orthorhombic ordered As0.5Sb1.5Ga0.5Al0.5 in Imm2, #44 / PW91 / E_form: 0.04 eV/atom
trigonal NaInB2C2 in P-3m1, #164 / PET-OMat-S (machine-learned potential) / E_form: 0.18 eV/atom
rhombohedral PbCdSSe in R3m, #160 / DFT (PBEsol) / E_form: -0.52 eV/atom
tetragonal GaBP2 in P-4m2, #115 / DFT-LDA / E_form: -0.19 eV/atom
tetragonal PbAl2ZrO6 in I-42m, #121 / DFT (r2SCAN) / E_form: -2.86 eV/atom
NbPtS2Se2 in P2/m / DFT (PBE) (remark: doubtful: it includes the strain energy of another functional's geometry) / E_form: -0.49 eV/atom
rhombohedral YAlN2 in R-3m, #166 / DFT (PBE) (remark: doubtful: it includes the strain energy of another functional's geometry) / E_form: -1.21 eV/atom
trigonal Si2CGe in P3m1, #156 / DFT (PBEsol) / E_form: 0.33 eV/atom
ThCr2Si2-type LaCo2Si2 / revPBE (remark: doubtful: it includes the strain energy of another functional's geometry) / E_form: -0.69 eV/atom
hexagonal ordered Sn0.5Si0.5O2 in P6_3, #173 / DFT (PBEsol) (remark: doubtful) / E_form: -2.09 eV/atom
HgGeSe2, ultrathin sheet / PET-OMat-S (machine-learned potential) / E_form: -0.05 eV/atom
monoclinic NiAgIn2 in P2/m, #10 / DFT (PBE) (remark: doubtful: it includes the strain energy of another functional's geometry) / E_form: -0.06 eV/atom
monoclinic CuAsBr4 in C2/m, #12 / PBE+D3(BJ) / E_form: -0.49 eV/atom
tetragonal YSc2InN4 in I-4m2, #119 / r2SCAN+D3(BJ) / E_form: -1.59 eV/atom
monoclinic ordered In0.5Al0.5GaO3 in Cm, #8 / MACE-MPA-0 (machine-learned potential) / E_form: -2.14 eV/atom
α-gallia in R-3c, #167 / DFT (PBEsol) / E_form: -1.93 eV/atom [experiment: Ga2O3 (β, monoclinic, C2/m): formation enthalpy -1089.1 kJ/mol, or -2.2576 eV/atom]